1. BeMgTe4Zn2(11-20) slab in P3m1, thickness t = 4.2 Å: DFT (PBEsol) E_vac − E_VBM 5.83 eV
2. anticotunnite Li2O(001) slab, thickness t = 14.6 Å: HSE12s E_vac − E_VBM 4.95 eV